| compound | symmetry | system | functional | remark | result |
|---|---|---|---|---|---|
| Sn5Ge4Si7 | Pm | neutral Ge vacancy (site 3 of 4), 32-atom cell, from the pure elements | DFT-HSE06 | doubtful: it includes the strain energy of another functional's geometry | energy of formation 0.82 eV |
| Li2Ba2ZrS5 | C2/m | Ni replacing Li, 1 in 6 | DFT-PBEsol | doubtful | calculated largest Eg near the Fermi energy 0.234 eV |
| Ti4GaSn | P-6m2 | (11-20) surface, 6.9 Å film | DFT-HSE06 | - | DOS near EF (about ±0.2 eV) 0.633 states/eV per atom |
| TiPo | P6_3/mmc | (11-20) surface, 5.6 Å film | r2SCAN+D3(BJ)+SOC | - | work function 3.84 eV |